With DFT (LDA), we obtain for rutile TiO2 with 2 Ti replaced by La and 1 by W in a supercell of 16 formula units (lowest arrangement found, stress-free, space group P1, the ideal rutile cell's axes a ≤ b) (remark: not checked against measurements; the rutile cell is partly reconstructed; the rutile cell can't hold a distortion that may lower it; the cell is polar, so this may be a frozen ferroelectric's response; undoped rutile TiO2 comes out much too soft; includes local shifts around the defects) a P_ion (formal charges) of 35.5 μC cm⁻².